DFT results

crystal & space group & method & electronic density of states near the Fermi level (within about 0.2 eV) [states/eV per atom] \\
\hline
CaMg$_2$Zn$_3$ & P4/mmm & DFT-r2SCAN & 0.358 \\